When the reaction Se-Se + HCl → Se-Cl + H-Se of one molecule with one Se-Se bond in amorphous GeSe2 (at one 2.44 Å bond picked as typical, with the attacked Se bonded to 1 Ge and 1 Se, and the leaving Se to 1 Ge and 1 Se at an angle of 93° to the bond) is calculated with transition-state theory on r2SCAN+rVV10 (remark: not checked against measurements; a learned potential made the glass; other bonds change too; the gap nearly closes, so one determinant may be unreliable; no tunnelling or back reaction), the decadic logarithm of the kinetic prefactor in s⁻¹ with the zero-point vibrational term at 25 °C is 13.2, the log10 of the rate constant in s⁻¹ from the pre-reaction complex at 400 °C is -3.5, the lg r at 400 °C (reaction frequency r per bond in s⁻¹, gas uptake equilibrated at 1 bar) is -6.8, the decadic logarithm of the kinetic prefactor in s⁻¹ with the zero-point vibrational term at 400 °C is 12.4, the log10 of the rate constant in s⁻¹ from the pre-reaction complex at 900 °C is 3.1 and the lg r at 900 °C (reaction frequency r per bond in s⁻¹, gas uptake equilibrated at 1 bar) is -1.5.
When the reaction Al-O + H2O → Al-OH + H-O of one molecule with one Al-O bond in LaAlO3 in non-crystalline form (attack at Al with 4 O nearest neighbors, breaking a typical 1.78 Å bond to O, which has 2 Al and 1 La neighbors and bond angles of 114° and 122° with that bond) is calculated with transition-state theory on r2SCAN+rVV10 (remark: not checked against measurements; a learned potential made the glass; other bonds change too; includes the molecule's move from another atom, where it may react more easily; no tunnelling or back reaction), the decadic logarithm of the kinetic prefactor in s⁻¹ with the zero-point vibrational term at 25 °C is 14.5, the decadic logarithm of the kinetic prefactor in s⁻¹ with the zero-point vibrational term at 400 °C is 13.6 and the decadic logarithm of the kinetic prefactor in s⁻¹ with the zero-point vibrational term at 900 °C is 13.3.
We ran transition-state theory on r2SCAN+rVV10 on the reaction Si-O + H2 → Si-H + H-O of one molecule with one Si-O bond in SiO2 (amorphous, low density) (one typical bond, r = 1.61 Å, θ(Si–O–Si) = 146°, nearest neighbors of attacked Si: 4 O, of leaving O: 2 Si) (remark: not checked against measurements; the glass is a bond-switching model; the attacked bond doesn't fully break; no tunnelling or back reaction) and found that its decadic logarithm of the kinetic prefactor in s⁻¹ with the zero-point vibrational term at 900 °C is 10.8.
When the reaction W-O + H2 → W-H + H-O of one molecule with one W-O bond in WO3 in non-crystalline form (one typical bond, r = 1.83 Å, θ(W–O–W) = 112°, nearest neighbors of attacked W: 6 O, of leaving O: 2 W) is calculated with transition-state theory on r2SCAN+rVV10 (remark: not checked against measurements; a learned potential made the glass; its cells are open ones, with large voids; reducing the cations instead may be far more favourable; the attacked bond doesn't fully break; no tunnelling or back reaction), the decadic logarithm of the kinetic prefactor in s⁻¹ with the zero-point vibrational term at 25 °C is 9.3, the decadic logarithm of the kinetic prefactor in s⁻¹ with the zero-point vibrational term at 400 °C is 9.2 and the decadic logarithm of the kinetic prefactor in s⁻¹ with the zero-point vibrational term at 900 °C is 9.1.
We ran transition-state theory on r2SCAN+rVV10 on the reaction Si-CH3 + CH3OH → Si-OCH3 + CH4 of one molecule with one Si-CH3 bond in Si40C44H60 model of a-SiC:H at 42 at% H (one Si–C bond (1.85 Å, chosen for a low saddle-point energy), Si under attack 4-fold coordinated by C, leaving C shared by 3 H and 1 Si at 105°, 111° and 116° to the bond) (remark: not checked against measurements; the glass is a bond-switching model; no tunnelling or back reaction) and found that its decadic logarithm of the kinetic prefactor in s⁻¹ with the zero-point vibrational term at 900 °C is 13.4.
When the reaction Si-N + H2S → Si-SH + H-N of one molecule with one Si-N bond in a-SiOCN containing 11 at.% H (Si40O40N18C10H14 cell) (at a typical bond of length 1.74 Å, where the Si under attack has 3 O and 1 N neighbors and the departing N has 1 H and 2 Si, at 107° and 139° to the bond) is calculated with transition-state theory on r2SCAN+rVV10 (remark: not checked against measurements; the glass is a bond-switching model; the attacked bond doesn't fully break; no tunnelling or back reaction), the decadic logarithm of the kinetic prefactor in s⁻¹ with the zero-point vibrational term at 25 °C is 12.2, the log10 of the rate constant in s⁻¹ from the pre-reaction complex at 400 °C is -8.0, the lg r at 400 °C (reaction frequency r per bond in s⁻¹, gas uptake equilibrated at 1 bar) is -12.2, the decadic logarithm of the kinetic prefactor in s⁻¹ with the zero-point vibrational term at 400 °C is 11.6, the log10 of the rate constant in s⁻¹ from the pre-reaction complex at 900 °C is 0.2 and the lg r at 900 °C (reaction frequency r per bond in s⁻¹, gas uptake equilibrated at 1 bar) is -4.9.
When the reaction Si-Si + HCl → Si-Cl + H-Si of one molecule with one Si-Si bond in amorphous Si44O66 cell representing SiOₓ at x = 1.5 (cleaving one typical 2.31 Å bond, attacked Si center with 1 O and 3 Si ligands, leaving Si with 3 O and 1 Si, angles to the bond at the leaving atom 105°, 111° and 116°) is calculated with transition-state theory on r2SCAN+rVV10 (remark: not checked against measurements; the glass is a bond-switching model; other bonds change too; no tunnelling or back reaction), the decadic logarithm of the kinetic prefactor in s⁻¹ with the zero-point vibrational term at 900 °C is 13.0.
When the reaction Si-O + CH3OH → Si-OCH3 + H-O of one molecule with one Si-O bond in Si2N2O in non-crystalline form (at one Si–O–Si linkage of 122°, 1.63 Å breaking bond selected for a low-energy saddle point, target Si bonded to 3 O and 1 N, leaving O to 2 Si) is calculated with transition-state theory on r2SCAN+rVV10 (remark: not checked against measurements; a learned potential made the glass; the attacked bond doesn't fully break; no tunnelling or back reaction), the decadic logarithm of the kinetic prefactor in s⁻¹ with the zero-point vibrational term at 900 °C is 13.8.
We ran transition-state theory on r2SCAN+rVV10 on the reaction Se-Se + HCl → Se-Cl + H-Se of one molecule with one Se-Se bond in amorphous As2Se3 (at one 2.35 Å bond picked as typical, with the attacked Se bonded to 1 Se and 1 As, and the leaving Se to 1 Se and 1 As at an angle of 103° to the bond) (remark: not checked against measurements; a learned potential made the glass; other bonds change too; rough, as the saddle's unstable mode wasn't resolved; no tunnelling or back reaction) and found that its decadic logarithm of the kinetic prefactor in s⁻¹ with the zero-point vibrational term at 25 °C is 12.7, its log10 of the rate constant in s⁻¹ from the pre-reaction complex at 400 °C is 1.1, its lg r at 400 °C (reaction frequency r per bond in s⁻¹, gas uptake equilibrated at 1 bar) is -4.9, its decadic logarithm of the kinetic prefactor in s⁻¹ with the zero-point vibrational term at 400 °C is 12.8, its log10 of the rate constant in s⁻¹ from the pre-reaction complex at 900 °C is 6.2 and its lg r at 900 °C (reaction frequency r per bond in s⁻¹, gas uptake equilibrated at 1 bar) is -0.2.
When the reaction In-O + H2S → In-SH + H-O of one molecule with one In-O bond in InGaZnO4 in non-crystalline form (one typical reaction site, bond length 2.12 Å, first shell of the attacked In: 5 O, of the leaving O: 4 In at 90°, 99° and 117° to the bond) is calculated with transition-state theory on r2SCAN+rVV10 (remark: not checked against measurements; a learned potential made the glass; other bonds change too; includes the molecule's move from another atom, where it may react more easily; the attacked bond doesn't fully break; no tunnelling or back reaction), the decadic logarithm of the kinetic prefactor in s⁻¹ with the zero-point vibrational term at 25 °C is 14.6, the decadic logarithm of the kinetic prefactor in s⁻¹ with the zero-point vibrational term at 400 °C is 13.8 and the decadic logarithm of the kinetic prefactor in s⁻¹ with the zero-point vibrational term at 900 °C is 13.6.
When the reaction Si-C + CH3OH → Si-OCH3 + H-C of one molecule with one Si-C bond in CH2-bridged OSG (SiCOH) with CH2 at 25% of the bridging sites (modeled as Si32C16O48H32) (single typical site: bond length 1.85 Å, Si under attack with 2 O and 2 C neighbors, departing C with 2 H and 2 Si neighbors and angles to the bond of 109°, 109° and 110°) is calculated with transition-state theory on r2SCAN+rVV10 (remark: not checked against measurements; the glass is a bond-switching model; no tunnelling or back reaction), the decadic logarithm of the kinetic prefactor in s⁻¹ with the zero-point vibrational term at 900 °C is 12.8.
We ran transition-state theory on r2SCAN+rVV10 on the reaction Si-Si + CH3OH → Si-OCH3 + H-Si of one molecule with one Si-Si bond in a-Si:H (10% H, H12Si108 cell) (at one 2.45 Å bond picked for a low transition state, with the attacked Si bonded to 1 H and 3 Si, and the leaving Si to 4 Si at angles of 109°, 119° and 122° to the bond) (remark: not checked against measurements; a learned potential made the glass; no tunnelling or back reaction) and found that its decadic logarithm of the kinetic prefactor in s⁻¹ with the zero-point vibrational term at 25 °C is 13.2, its log10 of the rate constant in s⁻¹ from the pre-reaction complex at 400 °C is 3.2, its decadic logarithm of the kinetic prefactor in s⁻¹ with the zero-point vibrational term at 400 °C is 12.2, its log10 of the rate constant in s⁻¹ from the pre-reaction complex at 900 °C is 6.7 and its decadic logarithm of the kinetic prefactor in s⁻¹ with the zero-point vibrational term at 900 °C is 11.9.